CuAg3Si2S2Se4 (No. 1) by DFT-HSE06 => calculated band gap 1.9 eV
HfCoNiSi3 (R3m), Au substituting for Ni, 1 in 4 by DFT-HSE06 => density of states within about 0.4 eV of the Fermi level 0.268 states/eV per atom
stannite silver zinc tin sulfide, point defect Mg_Sn, on 1 of 4 sublattice sites by DFT-PBEsol (remark: doubtful: the moment doesn't fit the electron count, so bands are partly filled on this k-mesh) => net spin moment of the cell 0.614 μB, largest spin moment on one atom 0.045 μB
ordered PbSn4Se2.5Te2.5 (No. 1), neutral point defect V_Pb (next to 5 Se and 1 Te), vs. pure elements, 40 atoms/cell by DFT-PBEsol => defect formation energy 1.0 eV
In6AlP6Sb (No. 160), neutral point defect V_P (site 3 of 6), vs. pure elements, 42 atoms/cell by DFT-PBEsol (remark: doubtful: it relaxed to a cell whose proportions differ from the given one's by over 8%) => defect formation energy 1.9 eV
Rb9BaCu2Sb4 (No. 8), dopants close together by DFT-PBEsol (remark: doubtful: the moment doesn't fit the electron count, so bands are partly filled on this k-mesh) => net spin moment of the cell 1.028 μB, largest spin moment on one atom 0.138 μB
SrAg2SeTe (No. 156), (11-20) facet, 9.0 Å thin film by DFT-HSE06 => calculated band gap 1.8 eV
Nb2SC MAX phase, (11-20) facet, 8.2 Å thin film by AM05 => work function 3.9 eV
NbMoSn2S8 (No. 25), neutral point defect Mo_Sn (site 1 of 2), vs. pure elements, 24 atoms/cell by MACE-MPA-0 (machine-learned potential) (remark: doubtful: it includes the strain energy of another functional's geometry) => defect formation energy -1.9 eV
diiron boride (Fe2B) (No. 140), (100) facet, 10.0 Å thin film by DFT-PBEsol => density of states within about 0.2 eV of the Fermi level 0.856 states/eV per atom, spin polarisation near the Fermi level -22.77 %, largest spin moment on one atom 2.439 μB
BaCo2S3 (No. 63), point defect Br_S (4-fold site), on 1 of 12 sublattice sites by r2SCAN+rVV10 => density of states within about 0.4 eV of the Fermi level 0.456 states/eV per atom, spin polarisation near the Fermi level -11.59 %, net spin moment of the cell 18.78 μB, largest spin moment on one atom 2.115 μB
Co4Pt3Pd2Ni (P4/mmm) by DFT-r2SCAN (remark: without LO-TO splitting) => top optical phonon 250 cm-1
CsLiCdTe2 (No. 119), (100) facet, 6.9 Å thin film by N12-SX => ionization energy 4.6 eV
inverse Heusler Mn2CoGe (No. 216), point defect Mo_Co, on 1 of 8 sublattice sites by DFT-r2SCAN (remark: doubtful: the cell isn't fully relaxed) => density of states within about 0.4 eV of the Fermi level 0.438 states/eV per atom, spin polarisation near the Fermi level 10.54 %, net spin moment of the cell 62.97 μB, largest spin moment on one atom 3.795 μB
Ir7Zn (Fm-3m), neutral Zn-on-Ir antisite (next to 12 Ir), 32-atom cell by DFT-HSE06 => density of states within about 0.4 eV of the Fermi level 0.509 states/eV per atom
ThCu2P2 (No. 164), (11-20) facet, 7.9 Å thin film by TASK => calculated smallest direct gap 1.167 eV
MnCuGa (No. 194), point defect Ag_Cu, on 1 of 12 sublattice sites by DFT-PBEsol => substitution energy 0.8 eV
LiTl2SbCl6 (No. 12), point defect Ge_Sb, on 1 of 4 sublattice sites by DFT-HSE06 => calculated widest gap near the Fermi level 2.054 eV, calculated gap between filled and empty levels 0.947 eV, net spin moment of the cell 1 μB, largest spin moment on one atom 0.289 μB
FeIr2Ni8 (No. 12), (001) facet, 10.9 Å thin film by DFT-PBEsol => density of states within about 0.2 eV of the Fermi level 1.404 states/eV per atom, spin polarisation near the Fermi level -35.79 %, largest spin moment on one atom 2.853 μB
Ti2Al5 (No. 2), neutral point defect N_i, 28-atom host supercell by HSEsol => density of states within about 0.4 eV of the Fermi level 0.393 states/eV per atom
ordered Hf0.5Zr0.25Ti0.25Se2 (No. 3), free-standing 2D crystal, 2 monolayers by rev-vdW-DF2 => ionization energy 5.5 eV
Ca3Mg4 (No. 176), (0001) facet, 10.9 Å thin film by MEAM (force field) => surface energy 0.5 J/m2
Hf2NbVN4 (Cm) by r2SCAN+D3(BJ) => density of states within about 0.2 eV of the Fermi level 0.225 states/eV per atom
Fe2Te (No. 164), free-standing 2D crystal, thickness 1 layer by HSE06+D3(BJ) => density of states within about 0.2 eV of the Fermi level 0.317 states/eV per atom, spin polarisation near the Fermi level -45.42 %, largest spin moment on one atom 3.037 μB